First-principles data

Sr4BiNbV6O22 [#1]
functional: r2SCAN meta-GGA
remark: the magnetic order is undecided
largest atomic moment: 0.57 μB
magnetisation: 0.05 T
lead of parallel spins over the best other order: 0.0 meV per magnetic atom